{"formula": "low-density a-InGaZnO₄ model with ρ = 4.75 g·cm⁻³", "case": "O atom (bonded to 3 In and 1 Zn; 3.39 Å from the defect) at interstitial H (charge -1; as a hydroxyl; nearest metals Zn at 2.4 Å, In at 2.7 Å, In at 2.8 Å, Zn at 2.9 Å and In at 2.9 Å)", "xc": "r2SCAN", "remark": "not checked against measurements; a learned potential made the glass; metals trap two of the electrons, and in HSE06 such forms are almost never as stable as charge +1; includes a lasting rearrangement of the glass; without the cell's charged background, about 0.2 eV higher per unit of positive charge; with the core hole its sign may differ", "initial-state O 1s binding-energy shift (relative to its element's mean in the defect-free film) [eV]": -0.24, "initial-state O 1s binding-energy shift (relative to the same atom without the defect) [eV]": -0.54}